Computed values

| Formula | System | Functional | Remark | Minimum segregation energy over all sites, relative to a substitutional site in bulk Ru (negative if bound) [eV] |
|---|---|---|---|---|
| cobalt at the (20-21)[1-210] symmetric tilt grain boundary in hcp ruthenium | areal solute density 1/0.72 nm⁻² | DFT (r2SCAN) | this method missed its lab check | -0.34 |